monoclinic CaAg2Rb2Br6 (#12); r2SCAN+rVV10 shifted to the HSE06 gap; direct absorption onset at α = 1 μm⁻¹: 4.02 eV; calculated optical absorption onset relative to Eg: 0.27 eV; direct absorption onset at α = 10 μm⁻¹: 4.73 eV; coefficient of direct absorption for 589 nm light: 0.00 per μm; ideal solar cell efficiency for a 0.5 μm thick absorber with direct absorption only: 0.0 %
Rb2NiIO6 (C2/m); r2SCAN shifted to the HSE06 gap; direct absorption onset at α = 1 μm⁻¹: 3.43 eV; calculated optical absorption onset relative to Eg: 0.71 eV; direct absorption onset at α = 10 μm⁻¹: 3.71 eV; coefficient of direct absorption for 589 nm light: 0.00 per μm; ideal solar cell efficiency for a 0.5 μm thick absorber with direct absorption only: 2.2 %